Calculated properties

Calculations on La2FeScSe6 [Fm-3m] with MACE-MPA-0 (machine-learned potential) yield a lowest optical phonon at the zone centre (negative if imaginary) of -108.3 cm⁻¹.

With r2SCAN, we obtain for FeCo4Cu3 [Pmmm] (ε_biax = +3% in the (100) plane) a net moment of 1.32 μB per atom.

With BEEF-vdW, we obtain for Ti3STe5 [P3m1] (ε_biax = +3% in the (0001) plane) a density of states within about 0.2 eV of the Fermi level of 0.586 states/eV per atom.

With PBEsol, we obtain for MgSn3 [P4/mmm] a volume of 25.0 Å³ per atom.

With r2SCAN+rVV10, we obtain for SnPt3S8 [C2/m] (-2.4% biaxial strain in the (100) plane) a volume of 19.8 Å³ per atom.

With r2SCAN, we obtain for Li8Cu [I4/mmm] a volume of 17.7 Å³ per atom.

With SevenNet-l3i5 (machine-learned potential), we obtain for RuGaCl6 [R-3] a shear modulus (Hill average) of 23.77 GPa, a Young's modulus (Hill average) of 58.93 GPa, an elastic constant C11 of 62.37 GPa, an elastic constant C12 of 16.52 GPa, an elastic constant C13 of 26.85 GPa and an elastic constant C33 of 80.15 GPa.

Calculations on MoCuAl2 [P4/mmm] ((100) in-plane biaxial strain of +2.4%, no out-of-plane cell relaxation) with PBEsol yield a theoretical band gap of 0.00 eV.

With LAK, we obtain for CaSb [P63/mmc] (+4.5% biaxial strain in the (0001) plane, other dimensions held) (remark: doubtful: the k-mesh, or the interpolation on it, may be too coarse) an energy relative to the unstrained cell of 37.11 meV/atom and a mean in-plane stress, positive in tension of 3.464 GPa.

With r2SCAN, we obtain for Ag2CuGeSe4 [I-4] (at the lattice parameters of Ag2CuSnSe4) a density of states within about 0.2 eV of the Fermi level of 0.740 states/eV per atom.

Calculations on GeO2 [C2/m] with rVV10 (remark: doubtful: it includes the strain energy of another functional's geometry) yield an energy of formation of -1.54 eV per atom. Experimentally, GeO2 (phase not stated) has a formation enthalpy of -580 kJ/mol (298 K).

With r2SCAN, we obtain for AgBi2PSe2 [I-4m2] (remark: doubtful) a lattice constant c of 18.54 Å.

With WC, we obtain for VNi [P4/mmm] a volume of 11.5 Å³ per atom.

Calculations on C10H18Br2N4S2Sn [P-1] (+1.2% uniaxial deformation along [010]) with vdW-DF2 (remark: doubtful: the cells may differ in a second way, such as a distortion that only some of them made, so their differences needn't come from the stated change) yield a hole mass (harmonic mean over directions) of 4.302 m_e.

Calculations on Y6Ru4ZnCd [P4/mmm] (-2.25% uniaxial deformation along [001]) with r2SCAN yield a mean transverse strain of 0.627 %.

Calculations on Hf8TiFe11 [I4/m] with PBE yield a volume of 14.8 Å³ per atom.